crystal; space group; case; method; ¹³C hyperfine A-tensor eigenvalue closest to zero [MHz]; middle principal component of the carbon-13 HFC tensor (ordered by magnitude) [MHz]; ¹³C hyperfine principal value Azz (largest in magnitude) [MHz]; core polarisation term of the ¹³C isotropic HFCC [MHz]
4H-SiC; P63mc; Mg on Si's site next to Si on C's site, 4H polytype, charge +3, spin 1/2, on the quasi-cubic site of C and the quasi-cubic site of Si, about Cs symmetry, nucleus: C with 4 Si at 1.83 to 1.89 Å, 1.83 Å from the atom with the most spin, mean of 2 alike; HSE06; 9.02; 9.18; 23.4; -4.45